gas-phase dissociative electron attachment e⁻ + ScCl2(NEt2) → ScCl2 + NEt2⁻
functional: r2SCAN-D4//ωB97X-D3(BJ)
remark: not checked against measurements
reaction threshold energy from thermochemistry at 0 K: 3.20 eV

gas-phase ion-pair formation e⁻ + PCl2(hmds) → PCl(hmds)⁺ + Cl⁻ + e⁻, hmds: bis(trimethylsilyl)amido
functional: B2GP-PLYP-D3(BJ)//ωB97X-D3(BJ)
remark: not checked against measurements
reaction threshold energy from thermochemistry at 0 K: 6.18 eV